First-principles data

unsupported (001) slab of rutile TiO2 (space group P42/mnm) containing 10 cation layers, 2×2 lateral supercell (A = 84 Å²), top and bottom surfaces each carrying 4 NH3 by r2SCAN+rVV10 (remark: not checked against measurements) => surface stress fxx (x along the 9.17 Å cell edge, tensile > 0) -0.20 N/m, diagonal component of the surface stress tensor perpendicular to the 9.17 Å lattice vector (tension taken as positive) -0.35 N/m, shear surface stress along the 9.17 Å cell edge (absolute value) 0.02 N/m
indium gallium zinc oxide (P2/m, No. 10), (N(O)–Li(Zn)) defect complex, Ga and Zn ordered in rows, charge -1, spin 1/2, on the O site with 2 Ga and 2 Zn at a mean 2.03 Å, about Cs symmetry, nucleus: O with 1 Zn at 2.05 Å and 3 In at 2.15 Å, 2.9 Å from the atom with the most spin by DD-PBE0 on HSE06 geometries => isotropic hyperfine parameter a for ¹⁷O -8.02 MHz, ¹⁷O axial hyperfine parameter b with A∥ = a + 2b -3.40 MHz, ¹⁷O nuclear quadrupole coupling e²Qq/h 0.91 MHz, integrated spin magnetization in the atom's Voronoi volume 0.017 electrons
wurtzite aluminium nitride, Al(i), charge 0, spin 1/2, about Cs symmetry, nucleus: Al with 3 N at 1.89 to 1.94 Å and 1 Al at 2.30 Å, with the most spin by r2SCAN on HSE06 geometries => ²⁷Al nuclear quadrupole coupling constant (NQCC) -7.51 MHz, integrated spin magnetization in the atom's Voronoi volume 0.177 electrons
InAs (P63mc), prismatic stacking fault on (11-20), with a shift of 1/2[1-101] by LDA on r2SCAN geometries (remark: not checked against measurements) => fault energy per unit area 345 mJ/m²
TaSiAs (P4/nmm, No. 129), crystal structure from r2SCAN by LAK + Boltzmann transport with a constant mean free path (remark: not checked against measurements) => transverse orbital magnetoresistance ratio averaged over three axes for field times mean free path of 100 T nm 4.1 %, transverse orbital magnetoresistance ratio averaged over three axes for field times mean free path of 1000 T nm 100 %, longitudinal orbital MR (three-axis average, field × mean free path = 100 T nm) 1.9 %, longitudinal orbital MR (three-axis average, field × mean free path = 1000 T nm) 29 %
non-crystalline SiO2 with 4.1 surface OH groups per square nanometer, reaction [C2F3O2]* + HfCl4 → Cl* + [C2F3O2]HfCl3 at a full inhibitor layer of CF3COOH (bound by CF3COOH + OH* → C2O2F3* + H2O; 3.4 per nm²), A = 1.45 nm², P = 10 Pa by transition-state theory on HSE06-D3(BJ)//r2SCAN+rVV10 (remark: not checked against measurements; an unconfirmed saddle; one patch of a glass that a learned potential made; the slab has a lower form; with estimated vibrations) => log10 of the rate constant from the adsorbed state in s⁻¹ at 250 °C -0.3
reaction Mo((CH3)3CN)(N(CH3)2)2* → Mo((CH3)3CN)(N(CH3)2)* + N(CH3)2* on Mo(111) by harmonic transition-state theory on optB88-vdW//rev-vdW-DF2 (remark: the same calculation in rev-vdW-DF2 missed its lab check on barriers) => log10 of the forward rate constant in s⁻¹ at 200 °C 10.6, log10 of the forward rate constant in s⁻¹ at 300 °C 10.9, log10 of the forward rate constant in s⁻¹ at 400 °C 11.2, log10 of the reverse rate constant in s⁻¹ at 300 °C, per site at unit coverages 5.1
Σ5 [001] (110)/(7-10) asymmetrical tilt grain boundary in face-centered cubic copper by r²SCAN => radius of the largest interstitial hole, to the nearest nucleus 2.00 Å
a-Ga-Zn-O (cation ratio Ga:Zn = 1:2), Ga atom (neighbours O at 1.81, 1.86, 1.88 and 1.91 Å; nearest metal Zn at 2.84 Å; 4.48 Å from the defect) at an O vacancy (charge +1; the missing O was bonded to 2 Ga and 1 Zn; nearest metals Ga at 1.7 Å, Zn at 1.9 Å, Zn at 2.5 Å, Ga at 3.2 Å and Zn at 3.6 Å) by LAK on r2SCAN geometries (remark: a learned potential made the glass; this form is never the stable one in HSE06) => integrated s spin density within the atom's PAW sphere 0.002 electrons, np↑ − np↓ within the atomic PAW sphere 0.002 electrons, d-projected spin population within the atomic PAW sphere 0.001 electrons
Ni-doped stepped Rh(211) (one dopant atom on the Rh site 0.7 Å below the surface) by rev-vdW-DF2 => Δz of Ni from the topmost clean-surface atoms (positive outward) -0.78 Å, shift of Ni from its lattice site 0.06 Å, shortest Ni–Rh distance 2.59 Å, AIM atomic charge q_Ni 0.15 e, maximum atomic displacement d_max in the host 0.08 Å
elemental silicon (Fd-3m, No. 227), ordered alloy with In on 1 of 16 Si sites, neutral Si15In supercell, space group F-43m, (111)[11-2] shear, all other stress components relaxed by PBEsol (remark: not checked against measurements; earlier instabilities weren't tested) => ideal shear strength (first maximum of the true stress) 5.36 GPa, γ_eng at τ_peak 28 %, change in ideal shear strength relative to the pure host -20.0 %
V_O + N near the interface of a-Al2O3 on a-InGa3Zn2O8, d_int = 5.2 Å (in a-Al2O3, from interface #1) by HSE06 (remark: one site in one model) => total spin moment in charge state +1 0.00 Bohr magnetons, nearest-neighbour distance of the N atom (N–O), q = +1 1.56 Å, net atomic charge on the N atom from IAO population analysis, charge state +1 -0.64 e